DFT results

CuAlS2:Mg (N_Mg = 10^18 cm⁻³, T_growth = 450 °C, anion share = 1, Cu share = 0.75)
functional: VASP (PBEsol with hybrid band edges)
log10 p (cm^-3): 12.68
log10 of the number of compensating elementary charges per cm³: 17.84
supersaturation of the dopant: -0.0802 eV

GdPtP (P-6m2)
functional: r²SCAN
largest atomic magnetic moment: 7.09 Bohr magnetons
magnetisation μ_0M: 1.45 T
abs((N_↑ − N_↓)/(N_↑ + N_↓)) at E_F: 16 %
energy of the lowest non-ferromagnetic order relative to the ferromagnetic state: 22 meV per magnetic atom

HfPd2Zn (I4/mmm)
functional: r²SCAN
magnetic moment per atom: 0.00 Bohr magnetons per atom

Li3Mg2TaO6 (C2/m)
functional: r²SCAN
formation energy per atom: -2.78 eV atom⁻¹

R-niobium pentoxide (C2/m)
functional: r²SCAN
magnetic moment per atom: 0.00 Bohr magnetons per atom

CuGaSe2:Be (N_Be = 10^19 cm⁻³, T_growth = 880 °C, anion share = 0.62, Cu share = 1)
functional: HSE (33% exact exchange) defect energies with mass action
remark: in holes, at the solubility limit
log10 of the doping limit in cm⁻³: 19.86

ThPtAu2 (Pmmn)
functional: r²SCAN
volume per atom: 20.6 Å^3/atom

Si: silicon with 2 Si removed, in charge state −1, structure 42d49c
functional: our DFT code (PBEsol)
energy relative to the starting structure: -1.29 eV

Ba2AgGe (Pmmn)
functional: PBE
magnetic moment per atom: 0.00 Bohr magnetons per atom

scandium-doped 4H-SiC with a doping concentration of 10^16.7 cm⁻³, grown at 1550 °C, an anion share of 1 and a hydrogen pressure of 10^−1 bar
functional: VASP (PBEsol)
remark: hydrogen from H2 or its compound with the anion, whichever gives it the lower chemical potential
log10 p (cm^-3): 15.65
acceptor ionization energy E_A: 0.286 eV
supersaturation of the dopant: 0.495 eV

Sr4MgRe2O12 (R-3m)
functional: r²SCAN
magnetic moment per atom: 0.00 Bohr magnetons per atom

Ba2CdAs2 (P-4m2)
functional: PBE
density: 5.40 g/cm^3
E_compound − E_competing phases: 148 meV per atom
cohesive energy: 2.92 eV atom⁻¹
N(E_F): 0.06 per eV per atom